crystal & space group & case & theory & remark & result & experiment \\
\hline
WNbCN (112̄0) surface & #156 & 5.9 Å slab & DFT (PBE) & - & density of states within about 0.2 eV of the Fermi level 0.632 states/eV per atom & - \\
MoAs₂ (1 0 0) surface & #12 & 15.8 Å slab & DFT (PBEsol) & - & density of states within about 0.2 eV of the Fermi level 0.524 states/eV per atom & - \\
Sn₄Cu & - & film, in (110) orientation,, roughly 8 angstroms thick & DFT (PBE) & doubtful & density of states within about 0.2 eV of the Fermi level 0.400 states/eV per atom & - \\
AlLi & - & film, in (110) orientation,, thickness ~11 Å, Zn replacing the outermost Li atoms & DFT (PBE) & doubtful & density of states within about 0.2 eV of the Fermi level 0.354 states/eV per atom & - \\
TiRu & - & film, in (110) orientation,, thickness ~9 Å, Nb replacing the outermost Ti atoms & DFT (PBE) & - & density of states within about 0.2 eV of the Fermi level 0.616 states/eV per atom & - \\
Co₂P (0 0 1) surface & #62 & 13.1 Å slab & DFT (r2SCAN) & - & density of states within about 0.2 eV of the Fermi level 1.127 states/eV per atom & - \\
ReTa (1 0 0) surface & #65 & 9.4 Å slab & r²SCAN+SOC & - & density of states within about 0.2 eV of the Fermi level 0.794 states/eV per atom & - \\
Sn₄Pd (0 0 1) surface & #68 & 6.5 Å slab & DFT-LDA & doubtful & density of states within about 0.2 eV of the Fermi level 0.504 states/eV per atom & - \\
CoFe₃ (0 1 0) surface & #71 & 7.9 Å slab & DFT (PBEsol) & - & density of states within about 0.2 eV of the Fermi level 0.727 states/eV per atom; spin polarisation near the Fermi level -37.02 %; largest spin moment on one atom 2.673 μB & - \\
AlB2-type TiB2 & P6/mmm & (11-20) surface, 6.0 Å film & DFT (PBE) & - & density of states within about 0.2 eV of the Fermi level 0.453 states/eV per atom & - \\
Pt₂Mo & - & film, in (001) orientation,, roughly 12 angstroms thick & DFT (PBEsol) & - & density of states within about 0.2 eV of the Fermi level 0.834 states/eV per atom & - \\
InC (0001) surface & #194 & 5.0 Å slab & revPBE+D3(BJ) & - & density of states within about 0.2 eV of the Fermi level 0.674 states/eV per atom & - \\
MoP & P-6m2 & (11-20) surface, 14.6 Å film & DFT (PBEsol) & - & density of states within about 0.2 eV of the Fermi level 0.718 states/eV per atom & - \\
fluorite-type NiSi₂ (1 1 0) surface & - & 17.3 Å slab & DFT (PBEsol) & - & density of states within about 0.2 eV of the Fermi level 0.306 states/eV per atom & - \\
TiHfC₂ (112̄0) surface & #166 & 9.4 Å slab & DFT-LDA & - & density of states within about 0.2 eV of the Fermi level 0.371 states/eV per atom & - \\
L12 InAg₃ & - & - & DFT (PBEsol) & - & density of states within about 0.2 eV of the Fermi level 0.289 states/eV per atom; mean Fermi velocity 12.48 10⁵ m/s & - \\
Al₅GaAs₆ (1 0 0) surface & #12 & 20.0 Å slab & DFT (r2SCAN) & doubtful & density of states within about 0.2 eV of the Fermi level 0.215 states/eV per atom & - \\
NiPtSi₂ & - & film, in (010) orientation,, about 12 Å thick, orientation given in the ordered crystal's axes, with cobalt in place of the outermost platinum & DFT (PBE) & - & density of states within about 0.2 eV of the Fermi level 0.468 states/eV per atom & - \\
CoMnAs (1 0 0) surface & #25 & 12.4 Å slab & DFT (PBEsol) & - & density of states within about 0.2 eV of the Fermi level 0.823 states/eV per atom; spin polarisation near the Fermi level -15.60 %; largest spin moment on one atom 3.377 μB & - \\
Au₂Ti (0 0 1) surface & #139 & 12.7 Å slab & AM05 & - & density of states within about 0.2 eV of the Fermi level 1.091 states/eV per atom; spin polarisation near the Fermi level 10.84 %; largest spin moment on one atom 0.319 μB & - \\
MoN (112̄0) surface & #194 & 7.2 Å slab & DFT (PBEsol) & - & density of states within about 0.2 eV of the Fermi level 0.606 states/eV per atom & - \\
NbScSi₄ (1 1 0) surface & #22 & 4.2 Å slab & DFT (PBE) & - & density of states within about 0.2 eV of the Fermi level 0.617 states/eV per atom & - \\
Al₃Rh (1 1 0) surface & #123 & 10.1 Å slab & DFT-LDA & - & density of states within about 0.2 eV of the Fermi level 0.612 states/eV per atom & - \\
CuCo (112̄0) surface & #166 & 4.9 Å slab & DFT (PBEsol) & - & density of states within about 0.2 eV of the Fermi level 1.020 states/eV per atom; spin polarisation near the Fermi level -62.15 %; largest spin moment on one atom 1.809 μB & - \\
Ta2CSe & Imm2 & (010) surface, 4.8 Å film & DFT-LDA & - & density of states within about 0.2 eV of the Fermi level 0.664 states/eV per atom & - \\
gamma-Fe & - & - & DFT (PBE) & - & density of states within about 0.2 eV of the Fermi level 1.486 states/eV per atom; mean Fermi velocity 3.761 10⁵ m/s; spin polarisation near the Fermi level 13.73 %; largest spin moment on one atom 1.014 μB & ordered moment = 0.7 μB (γ, for Fe, neutron diffraction) \\
TaSiC2 & R3m & (11-20) surface, 8.0 Å film & DFT-LDA & - & density of states within about 0.2 eV of the Fermi level 0.254 states/eV per atom & - \\
fcc Cd (0 0 1) surface & - & 6.8 Å slab & DFT (PBE) & doubtful & density of states within about 0.2 eV of the Fermi level 0.398 states/eV per atom & - \\
MoW (0 1 0) surface & #65 & 9.0 Å slab & DFT (PBEsol) & - & density of states within about 0.2 eV of the Fermi level 0.834 states/eV per atom & - \\
HfSeTe & P3m1 & - & DFT (PBE) & - & density of states within about 0.2 eV of the Fermi level 0.175 states/eV per atom; mean Fermi velocity 3.960 10⁵ m/s & - \\
L12 PtFe₃ (1 1 1) surface & #221 & 6.4 Å slab & revPBE & - & density of states within about 0.2 eV of the Fermi level 1.219 states/eV per atom; spin polarisation near the Fermi level -73.66 %; largest spin moment on one atom 2.941 μB & - \\
NbVC₂ (101̄0) surface & #166 & 3.6 Å slab & DFT (PBE) & - & density of states within about 0.2 eV of the Fermi level 0.583 states/eV per atom & - \\